SrHgPBr (space group Pmm2), uniaxially strained by -1% along [010]
functional: PBE+D3(BJ)
remark: without LO-TO splitting
highest phonon wavenumber at q = 0 (without LO–TO splitting): 327 cm⁻¹

zinc-blende FeN, +1.5% (001) biaxial strain
functional: PBE
average DOS within approximately ±0.2 eV of the Fermi level: 0.670 states/eV per atom
average Fermi velocity: 3.557 10⁵ m/s
elastic strain energy: 3.300 meV/atom
average in-plane normal stress (+ tensile, − compressive): 3.816 GPa

Mg3HgO4 (space group Cm)
functional: r2SCAN
remark: doubtful: it includes the strain energy of another functional's geometry
formation energy: -2.21 eV atom⁻¹

tetragonal YOCl (space group P4/nmm), +3% (001) biaxial strain
functional: GW (G0W0@PBEsol)
theoretical bandgap: 6.93 eV

Sn4Ge5C (space group R3m)
functional: PBE
remark: doubtful: it includes the strain energy of another functional's geometry
formation energy: 0.42 eV atom⁻¹

TiNiGeSi (space group Pm), uniaxially strained by +2% along [100]
functional: PBEsol
V/N: 14.0 Å³/atom

VMnFe4 (space group P-6m2)
functional: MACE-MPA-0 (machine-learned potential)
remark: without LO-TO splitting
highest phonon wavenumber at q = 0 (without LO–TO splitting): 292 cm⁻¹

TiTaSi (space group Ima2)
functional: MACE-MPA-0 (machine-learned potential)
bulk modulus K: 177 GPa